First-principles data

CH₂OH adsorbed on (211)-oriented rhodium after prior adsorption of 1.7 C₅H₅ groups per nm², simulation cell of 1.78 nm² in the surface plane by rev-vdW-DF2 (remark: the search may have missed a lower arrangement of the layer) => shortest interfacial C–Rh bond, adsorbate C to surface Rh 2.04 Å, shortest interfacial O–Rh bond, adsorbate O to surface Rh 2.26 Å, C-H bond length of the adsorbed species 1.10 Å, C-O bond length of the adsorbed species 1.45 Å, O-H bond length of the adsorbed species 0.99 Å